According to PET-OMat-S (machine-learned potential), AlMoNb2 (#225) (remark: without LO-TO splitting) has a top optical phonon of 308 cm⁻¹.
At the MACE-MPA-0 (machine-learned potential) level, IrNbSi (#74) (remark: without LO-TO splitting) shows a top optical phonon of 377 cm⁻¹.
At the PBEsol level, ZrCdN2 (#141) (remark: without LO-TO splitting) shows a top optical phonon of 505 cm⁻¹.
According to PET-OMat-S (machine-learned potential), In6AsSb5 (#47) (remark: without LO-TO splitting) has a top optical phonon of 117 cm⁻¹.
At the PET-MAD-S 1.6 (machine-learned potential) level, SnZnTi6 (#123) (remark: without LO-TO splitting) shows a top optical phonon of 231 cm⁻¹.
According to EAM (force field), Au7Co (#225) (remark: not the ground state; without LO-TO splitting) has a top optical phonon of 139 cm⁻¹.
At the LDA level, GaNi2Co (#123) (remark: without LO-TO splitting) shows a top optical phonon of 296 cm⁻¹.
According to r2SCAN+D3(BJ), C16H6N4O4 (#4) (remark: without LO-TO splitting) has a top optical phonon of 3267 cm⁻¹.